the gas-phase oxygen transfer Ir(C2H4)Cp + N2O → IrO(C2H4)Cp + N2 was studied in ωB97X-D3(BJ), where its new Ir–O bond length in the first product equals 1.78 Å, its Mayer bond order (MBO) of the newly formed Ir–O bond in the first product equals 1.59 and its first product's Hirshfeld charge on iridium equals 0.27 e.
adsorbed CO2 on the Si0.5Ge0.5(100)-2×1 surface with singly H-terminated dimers (one H per dimer atom) (adsorbed without dissociation, 0.82/nm²) was studied in ωB97M-V//r2SCAN+rVV10 (remark: not checked against measurements; one random arrangement of the alloy), where its adsorbate binding energy E_b (more negative = stronger binding) equals -0.21 eV.
Within LDA, wurtzite AlN with Zn on 8.33% of the cation sites and Hf on 8.33% of the cation sites ((0001) film at +3% biaxial strain, one quasi-random Al40Zn4Hf4N48 cell, single domain) (remark: not checked against measurements) is found to have a piezoelectric tensor element e33 of 2.80 C/m², a piezoelectric tensor element e31 of -0.57 C/m², a piezoelectric tensor element e15 of -0.16 C/m² and an e31,f of -2.08 C/m².
An O atom (bonded to 1 In and 2 Ga; 2.61 Å from the defect) at an O vacancy holding two H (charge +2; as one H on metal and a hydroxyl; the missing O was bonded to 2 In, 1 Ga and 1 Zn; nearest metals In at 2.0 Å, Zn at 2.1 Å, Ga at 2.3 Å, In at 2.8 Å and Zn at 3.2 Å) in a-InGaZnO4 was studied in HSE06 on r2SCAN geometries (remark: such values missed their lab check; a learned potential made the glass), where its ¹⁷O quadrupole coupling C_Q (eQV_zz/h) equals 6.60 MHz.
wurtzite GaN with 8.33% La on the cation sublattice ((0001) film, +2% epitaxial strain, one Ga44La4N48 SQS supercell) was studied in r2SCAN+rVV10, where its average Born dynamical charge of Ga transverse to the c axis equals 2.70 e, its mean c-axis Born effective charge of Ga equals 2.79 e, its average Born dynamical charge of La transverse to the c axis equals 3.84 e, its mean c-axis Born effective charge of La equals 4.02 e, its average Born dynamical charge of N transverse to the c axis equals -2.79 e and its mean c-axis Born effective charge of N equals -2.89 e.
Within r2SCAN+rVV10, a van der Waals stack of 5 WS2 sheets in the order AbA, CaC, AcA, CbC, BcB (site order: bottom to top, uppercase = anion) (remark: not checked against measurements) is found to have an avg. ESP at layer 2 atoms minus avg. ESP at layer 1 atoms (bottom-up numbering) of 60.8 mV, a charge transfer (CT) in electrons from lower layer 1 to upper layer 2 of -1.72 ×10¹² cm⁻², an avg. ESP at layer 3 atoms minus avg. ESP at layer 2 atoms (bottom-up numbering) of 0.3 mV, a charge transfer (CT) in electrons from lower layer 2 to upper layer 3 of 0.00 ×10¹² cm⁻², an avg. ESP at layer 4 atoms minus avg. ESP at layer 3 atoms (bottom-up numbering) of -55.5 mV and a charge transfer (CT) in electrons from lower layer 3 to upper layer 4 of 1.70 ×10¹² cm⁻².
Within r²SCAN, a Zn atom (bonded to 3 O; to 4 O without the defect; 2.43 Å from the defect) at an O vacancy (charge 0; the missing O was bonded to 2 In and 2 Zn; nearest metals Zn at 1.6 Å, In at 1.9 Å, In at 2.2 Å, Zn at 2.4 Å and In at 3.5 Å) in amorphous oxide with a metal composition of In:Ga:Zn = 2:1:1 (remark: not checked against measurements; a learned potential made the glass; with the core hole its sign may differ) is found to have a ΔE_B(Zn 1s, initial state) with respect to the pristine-film Zn average of 1.20 eV and a Zn 1s binding energy shift without final-state effects, relative to the same atom in the absence of the defect of 1.01 eV.
Within r2SCAN+rVV10, the reaction Hf-O + HF → Hf-F + H-O of one molecule with one Hf-O bond in Hf2Si2O5N2 (amorphous) (one bond selected for low E_product, r = 1.96 Å, θ(Hf–O–Hf) = 147°, nearest neighbors of attacked Hf: 6 O, of leaving O: 2 Hf) (remark: this method missed its lab check on reaction energies; a learned potential made the glass; other bonds change too; the search is unsure in glasses with a metal; the molecule splits at another bond first; the attacked bond doesn't fully break) is found to have a reaction Gibbs energy at 25 °C and 1 bar partial pressure of each gas of -2.20 eV, a reaction Gibbs energy at 400 °C and 1 bar partial pressure of each gas of -1.61 eV and a reaction Gibbs energy at 900 °C and 1 bar partial pressure of each gas of -0.85 eV.
the transition state in the aqueous cleavage of the Si-O bond of Si(OSiH3)(CH3)2-OSiH3 (a cluster model of a low-k organosilicate) by HF with H3O⁺ (3 further explicit waters, etchant at 1 mol/L, its parts already together, direct path with no adduct; at this point: Si-F forms, Si-O breaks and 3 H transfers) was studied in ωB97M-V/SMD//B3LYP-D4, where its Wiberg index of the scissile Si–O bond to the leaving group equals 0.46, its IAO net charge q(Si) of the central atom equals 1.68 e, its intrinsic atomic orbital (IAO) charge of the departing oxygen equals -0.93 e and its Wiberg index of the developing Si···F bond equals 0.29.
Within LAK + Boltzmann transport, IrAl(110) (CsCl structure type) with a single Ir atom adsorbed per surface supercell (surface cell area 101 Å²) (remark: the same calculation in r2SCAN missed its lab check on pure metals; a wider cell would probably scatter more) is found to have a 1 - p (0 for a specular surface) of 0.328, a Δρ·d per surface, thick-film limit, averaged over current directions of 16.02 μΩ cm nm, a (ρ_film − ρ_0)·t/2 for a thick film with two identical surfaces, j ∥ [001] of 5.69 μΩ cm nm, a (ρ_film − ρ_0)·t/2 for a thick film with two identical surfaces, j ∥ [1-10] of 26.65 μΩ cm nm, a diffuse scattering cross section per defect of 4.3 Å² and a rise in ρd above the clean-surface value, normalised to one defect per nm² of 2.12 μΩ cm nm.
Within HSE06, Mn-doped polar orthorhombic Hf0.5Zr0.5O2 (Pca2₁) with Mn on 3.12% of cation sites and charge-compensating vacancies on 1.56% of O sites (0 GPa, Zr16Hf15MnO63 quasirandom supercell, single configuration, single domain, 1-axis on the long axis, 3-axis on the polarization vector as defined from cubic fluorite) (remark: not checked against measurements) is found to have an elastic stiffness constant C44 of 87 GPa, an elastic stiffness constant C55 of 79 GPa and an elastic stiffness constant C66 of 118 GPa.
Within one-shot HSE06 on r2SCAN+rVV10 orbitals and geometries, an unsupported 6-cation-layer HfO2 (100) slab cleaved from the monoclinic P21/c phase (under -3% biaxial strain, clean surfaces) (remark: this method missed its lab check; the k-mesh can miss a band edge) is found to have a depth of the bulk valence band maximum below the average of the two surface vacuum levels of 8.60 eV.
The sodium interstitial (Na_i) in 2H-AlN (in the q = +1 charge state) was studied in HSE06, where its Na–N distance to the 3 nearest N neighbors equals 2.09 Å, its longitudinal force constant Φ_L(Na–N) for the 3 N atoms nearest to Na equals 6.8 eV/Å², its Na–Al distance to the 3 nearest Al neighbors equals 2.19 Å, its longitudinal force constant Φ_L(Na–Al) for the 3 Al atoms nearest to Na equals 8.0 eV/Å², its Na–N distance (4th to 6th nearest N atoms) equals 2.30 Å and its k_stretch(Na–N) for the 4th–6th nearest N equals 1.9 eV/Å².
Within r2SCAN on r2SCAN+rVV10 geometries, the reaction Si-N + NH3 → Si-NH2 + H-N of one molecule with one Si-N bond in hydrogenated amorphous silicon nitride (SiN:H) with 20% H (modelled as Si44N62H26) (mean over 3 typical bonds) (remark: the same calculation in r2SCAN+rVV10 missed its lab check on reaction energies; the glass is a bond-switching model; at some sites the attacked bond doesn't fully break) is found to have an energy of reaction from the separated gas molecule and glass, negative when energetically favored of 2.67 eV.
Al(N(CH3)2)2(EtCp) adsorbed on Al/Ni-terminated NiAl(110) was studied in rev-vdW-DF2, where its C–N bond length in the adsorbate equals 1.48 Å.
the reaction CoCp(CO)2* + H* → Co(CO)2* + CpH* on Co(0001) was studied in harmonic transition-state theory on RPBE//rev-vdW-DF2 (remark: only an estimate, as no saddle converged), where its log10 of the site-normalized forward rate constant in s⁻¹ at unit coverages, 200 °C equals -15.0, its log10 of the site-normalized forward rate constant in s⁻¹ at unit coverages, 300 °C equals -10.0, its log10 of the site-normalized forward rate constant in s⁻¹ at unit coverages, 400 °C equals -6.5 and its log10 of the reverse rate constant in s⁻¹ at 300 °C, per site at unit coverages equals -4.5.